compound & space group & functional & remark & ΔH$_f$ [eV atom⁻¹] \\
\hline
HgFI & P-4m2 & RPBE+D3 & doubtful: it includes the strain energy of another functional's geometry & -0.77 \\
intermetallic Fe$_3$CoPt$_2$ & P3m1, No. 156 & BLYP & doubtful: it includes the strain energy of another functional's geometry & 0.08 \\
Mg3ZnSeTe3 & R3m & PET-MAD-S 1.6 (machine-learned potential) & - & -1.03 \\
ordered Na$_{0.5}$Li$_{0.5}$Cl$_{0.5}$Br$_{0.5}$ & R3m, No. 160 & MS2 & doubtful: it includes the strain energy of another functional's geometry & -1.81 \\